{"compound": "reaction 7 AlH3(N(CH3)3)(g) + 3 [CuI]3(g) → Cu9Al4(s) + 3 AlI3(g) + 7 N(CH3)3(g) + 21/2 H2(g)", "method": "ωB97M(2) with measured sublimation enthalpies and rev-vdW-DF2's formation energy of the solid", "remark": "the same calculation in ωB97M-V missed its lab check", "298 K reaction enthalpy [eV]": -5.33}
{"compound": "reaction Sc(N(CH3)2)3(g) + SiH2Cl2(g) → ScSi(s) + 3 CH3NCH2(g) + 3/2 H2(g) + 2 HCl(g)", "method": "CCSD(T) with measured sublimation enthalpies and rev-vdW-DF2's formation energy of the solid", "298 K reaction enthalpy [eV]": 3.77}
{"compound": "reaction RhCp(CO)2(g) + 1/2 CH3OH(g) → Rh(s) + CpH(g) + 1/2 HCHO(g) + 2 CO(g)", "method": "ωB97M(2) with measured sublimation enthalpies", "remark": "the same calculation in ωB97M-V missed its lab check", "298 K reaction enthalpy [eV]": 1.52}
{"compound": "the reaction Co(acac)3(g) + 2/3 Si3H8(g) → CoSi2(s) + 3 CH3CCH(g) + 6 CO(g) + 43/6 H2(g)", "system": "acac: acetylacetonate", "method": "ωB97M(2) with measured sublimation enthalpies and rev-vdW-DF2's formation energy of the solid", "remark": "the same calculation in ωB97M-V missed its lab check", "298 K reaction enthalpy [eV]": 9.77}
{"compound": "reaction Pt(MeCp)(CH3)3(g) + 3/4 HCHO(g) → Pt(s) + cyclo[C(CH2)CHCHCHCH](g) + 3/2 C2H2(g) + 3/4 CO(g) + 17/4 H2(g)", "method": "ωB97M(2) with measured sublimation enthalpies", "remark": "the same calculation in ωB97M-V missed its lab check", "298 K reaction enthalpy [eV]": 4.25}
{"compound": "reaction Ru(chd)(CO)3(g) + 4/3 O3(g) → Ru(s) + C6H6(g) + 3 CO2(g) + H2O(g)", "system": "chd: 1,3-cyclohexadiene", "method": "CCSD(T) with measured sublimation enthalpies", "298 K reaction enthalpy [eV]": -11.66}
{"compound": "reaction Ni(tmeda)Cl2(g) + H2O2(g) → Ni(s) + tmeda(g) + O2(g) + 2 HCl(g)", "system": "tmeda: tetramethylethylenediamine", "method": "CCSD(T) with measured sublimation enthalpies", "298 K reaction enthalpy [eV]": 2.88}
{"compound": "reaction Ir(cod)Cp(g) + 23/5 N2H4(g) → Ir(s) + 46/5 HCN(g) + 11/2 H2(g) + 19/5 CH4(g)", "system": "cod: 1,5-cyclooctadiene", "method": "ωB97M-V with measured sublimation enthalpies", "remark": "this method missed its lab check", "298 K reaction enthalpy [eV]": 3.95}
{"compound": "deposition of solid W from gaseous WCl6 and Al(CH3)3 by WCl6 + 3 Al(CH3)3 → W + 3 Al(CH3)Cl2 + 3 C2H6, with all other species gaseous", "method": "CCSD(T) with measured sublimation enthalpies", "298 K reaction enthalpy [eV]": -8.46}
{"compound": "overall reaction MoCl5(g) + (5/2) CH3OH(g) = Mo(s) + (5/2) HCHO(g) + 5 HCl(g)", "method": "ωB97M(2) with measured sublimation enthalpies", "remark": "the same calculation in ωB97M-V missed its lab check", "298 K reaction enthalpy [eV]": 1.80}
{"compound": "reaction 1/3 Al(CH3)3(g) + 1/3 [CuCl]3(g) → Cu(s) + 1/3 AlCl3(g) + CH3(g)", "method": "CCSD(T) with measured sublimation enthalpies", "298 K reaction enthalpy [eV]": 0.75}
{"compound": "reaction 2 MoOCl4(g) + Si2H6(g) → MoSi2(s) + MoO2Cl2(g) + 3 Cl2(g) + 3 H2(g)", "method": "ωB97M-V with measured sublimation enthalpies and rev-vdW-DF2's formation energy of the solid", "remark": "this method missed its lab check", "298 K reaction enthalpy [eV]": 2.58}
{"compound": "reaction 13 Al(C2H5)3(g) + 5 Ni(CH2CHCH2)2(g) → Ni5Al3(s) + 10 Al(CH2CHCH2)(C2H5)2(g) + 19/2 C2H4(g) + 19/2 C2H6(g)", "method": "ωB97M(2) with measured sublimation enthalpies and rev-vdW-DF2's formation energy of the solid", "remark": "the same calculation in ωB97M-V missed its lab check", "298 K reaction enthalpy [eV]": -1.37}
{"compound": "reaction Ti(CH3)Cl3(g) + 2 SiH3Cl(g) → TiSi2(s) + CH4(g) + 5 HCl(g)", "method": "ωB97M-V with measured sublimation enthalpies and rev-vdW-DF2's formation energy of the solid", "remark": "this method missed its lab check", "298 K reaction enthalpy [eV]": 1.62}
{"compound": "reaction Ti(N(CH3)2)3Cp(g) + SiH3CH3(g) → TiSi(s) + 3 CH3NCH2(g) + 5/2 C2H4(g) + CH4(g)", "method": "CCSD(T) with measured sublimation enthalpies and rev-vdW-DF2's formation energy of the solid", "298 K reaction enthalpy [eV]": 3.46}